First-principles data

1. free-standing Hf₀.₅Zr₀.₅O₂ slab (parent phase: tetragonal P42/nmc, orientation: (101), cation layers: 6), indexed on a 3.6 × 3.6 × 5.2 Å cell, Hf and Zr in alternate planes, with 2 H2O taken up on each face, doped with 2 N for O and 1 O vacancy per 45 Å² cell, dopants in the middle layers: LDA on r2SCAN+rVV10 geometries (remark: not checked against measurements) dissolution energy of N from NH₃ with formation of H₂O 2.622 eV per N